Calculated properties

[PBE] O₈TiZr₃ (space group I-42m, tetragonal), biaxially strained by +1% in the (001) plane: volume per atom = 11 Å³ per atom
[r²SCAN] Mg₃Te₄Zn (space group Cmmm, orthorhombic): theoretical direct band gap = 0.738 eV
[PBE] GeNiSiTi (space group Pm, monoclinic), [100] axis strained uniaxially by +3%: density of states N(E) averaged over approximately E_F ± 0.2 eV = 0.602 states/eV per atom, strain energy E_s = 6.034 meV atom⁻¹, uniaxial stress (tension positive) = 4.399 GPa
[MS2] Te (space group C2/m), at 2 GPa: density of states N(E) averaged over approximately E_F ± 0.4 eV = 0.534 states/eV per atom
[GFN1-xTB (tight binding)] Sn2Si3Ge5 (space group Imm2): bulk modulus = 73 GPa
[PBE+D3(BJ)] As₂S₁₁Se₃ (space group P-1, triclinic): volume per atom = 22 Å³ per atom
[PET-MAD-S 1.6 (machine-learned potential)] O₄SiSn (space group C2, monoclinic), at a pressure of 4 GPa: volume per atom = 15 Å³ per atom
[LDA] rock-salt LaS (space group Fm-3m): bulk modulus = 97 GPa; vs expt.: bulk modulus 89 GPa